Calculated properties

Calculations on neutral v_Zr in Zr₃MnAl₃Si₂ (#189) (27-atom cell) with r2SCAN+rVV10 yield a density of electronic states g(E) within roughly 0.4 eV on either side of the Fermi level of 0.502 states/eV per atom, a spin polarization near the Fermi level of -12.07 %, a net magnetic moment of the simulation cell (spin only) of 5.397 μ_B and a max. atomic spin moment m_s of 2.846 μ_B.

Calculations on a neutral C vacancy (next to 2 Hf and 4 Nb) in HfNb5C4 (P-1) (30-atom cell) with r2SCAN+SOC yield a density of electronic states g(E) within roughly 0.4 eV on either side of the Fermi level of 0.473 states/eV per atom.

Calculations on Zr_Ta in Ta₃Al (#223) (1 in 24) with HSE06 yield a density of electronic states g(E) within roughly 0.4 eV on either side of the Fermi level of 0.943 states/eV per atom.

With r2SCAN, we obtain for Au substituting for W in WAs2 (C2/m) (1 in 12) a density of electronic states g(E) within roughly 0.4 eV on either side of the Fermi level of 0.403 states/eV per atom.